First-principles data

amorphous Ga2O3 (a-Ga2O3), O atom (bonded to 3 Ga; 3.48 Å from the defect) at interstitial H (charge +1; as a hydroxyl; nearest metals Ga at 2.5 Å, Ga at 2.6 Å, Ga at 2.9 Å, Ga at 3.0 Å and Ga at 3.3 Å) by LAK on r2SCAN geometries (remark: such values missed their lab check; a learned potential made the glass) -> C_Q(¹⁷O) 5.99 MHz
isolated neutral B–Ag atom pair, energetically lowest electronic state obtained by scalar-relativistic r2SCAN -> HOMO eigenvalue at an interatomic distance of 0.4 Å -4.88 eV, HOMO eigenvalue at an interatomic distance of 0.45 Å -4.99 eV, HOMO eigenvalue at an interatomic distance of 0.5 Å -5.06 eV, HOMO eigenvalue at an interatomic distance of 0.6 Å -4.25 eV, HOMO eigenvalue at an interatomic distance of 0.7 Å -4.33 eV, HOMO eigenvalue at an interatomic distance of 0.8 Å -4.29 eV
decomposition of adsorbed CH2C(O)CHCC(CC)CC to adsorbed CH2C(O)CHCC(C)CC and adsorbed atomic carbon on the Ru(10-11) surface by rev-vdW-DF2 -> length of the breaking C-C bond at the TS 1.85 Å, abs(ν_imag) at the TS, rigid slab 458 1/cm, transition-state net Bader charge of the adsorbate -2.49 e, ZPE correction to the forward barrier -0.08 eV
the reaction CNH2* → CNH* + H* on Si/Ti-terminated C54-TiSi2(131) (axes a < b < c) by rev-vdW-DF2 (remark: this method missed its lab check) -> E_a from the adsorbed reactant 1.25 eV